## Ni₆SbTe₂ in I4mm, biaxial ε∥ = +1%, (110) plane
PET-MAD-S 1.6 (machine-learned potential) results
elastic strain energy: 1.470 meV/atom
mean biaxial stress (tension positive): 1.494 GPa

## cubic KNbO₃, under uniaxial strain of +1.2% in the [111] direction
GGA-PBEsol results
elastic strain energy: 1.286 meV/atom
uniaxial tensile stress (negative in compression): 2.908 GPa

## rutile GeO₂, biaxial ε∥ = +0.5%, (001) plane
rigid-ion Morse (force field) results
elastic strain energy: 0.721 meV/atom
mean biaxial stress (tension positive): 2.428 GPa

## zinc blende BP, under uniaxial strain of -4.5% in the [111] direction
DFT-LDA results
elastic strain energy: 32.56 meV/atom
uniaxial tensile stress (negative in compression): -20.98 GPa

## CuGaW2O8 in P2, -1% uniaxial strain along [100]
PET-OMat-S (machine-learned potential) results
elastic strain energy: 0.532 meV/atom
uniaxial tensile stress (negative in compression): -1.512 GPa

## ZnGaPS in R3m, biaxial ε∥ = -0.5%, (0001) plane
SevenNet-l3i5 (machine-learned potential) results
elastic strain energy: 0.443 meV/atom
mean biaxial stress (tension positive): -0.696 GPa

## InCu₇O₄ in C2/m, biaxial ε∥ = +1.5%, (001) plane
r²SCAN results
elastic strain energy: 0.763 meV/atom
mean biaxial stress (tension positive): 0.581 GPa

## ordered Zr₀.₅Ti₀.₅Si₂ in Amm2, under biaxial strain of +2.4% in the (001) plane, other dimensions fixed
SevenNet-0 (machine-learned potential) results
elastic strain energy: 17.78 meV/atom
mean biaxial stress (tension positive): 7.156 GPa

## β-Ge3N4 in P63/m, -0.75% biaxial strain in the (0001) plane
PET-MAD-S 1.6 (machine-learned potential) results
elastic strain energy: 1.731 meV/atom
mean biaxial stress (tension positive): -3.000 GPa

## ordered Ga₀.₈₇₅Al₀.₁₂₅P₀.₇₅Sb₀.₂₅ in Pm, under biaxial strain of -3% in the (001) plane, other dimensions fixed
GFN1-xTB (tight binding) results
elastic strain energy: 22.06 meV/atom
mean biaxial stress (tension positive): -5.357 GPa

## ordered Zr₀.₅Ti₀.₅SSe, nanosheet, uniaxially strained by +0.5% along a shortest lattice vector
GFN1-xTB (tight binding) results
elastic strain energy: 0.157 meV/atom
uniaxial stress (tension positive): 0.233 N/m

## ordered Ga₀.₅Al₀.₅As₀.₂₅P₀.₇₅ in Fmm2, under uniaxial strain of +1% in the [010] direction
GFN1-xTB (tight binding) results
elastic strain energy: 0.644 meV/atom
uniaxial tensile stress (negative in compression): 0.889 GPa

## WTiO₄ in Cmmm, under uniaxial strain of -1.2% in the [001] direction
PET-OMat-S (machine-learned potential) results
remark: doubtful: it relaxed to a cell whose proportions differ from the given one's by over 8%
elastic strain energy: 0.887 meV/atom
uniaxial tensile stress (negative in compression): -2.192 GPa

## PdAu4 in C2/m, -1.5% biaxial strain in the (010) plane
MACE-MPA-0 (machine-learned potential) results
elastic strain energy: 3.399 meV/atom
mean biaxial stress (tension positive): -2.013 GPa

## AlTaO₄ in Pbcn, under uniaxial strain of +2% in the [010] direction
PET-OMat-S (machine-learned potential) results
elastic strain energy: 3.807 meV/atom
uniaxial tensile stress (negative in compression): 5.902 GPa

## ordered In₀.₂₅Ga₀.₅Al₀.₂₅Sb in Pmm2, under uniaxial strain of -1.5% in the [100] direction
r²SCAN results
elastic strain energy: 1.732 meV/atom
uniaxial tensile stress (negative in compression): -1.233 GPa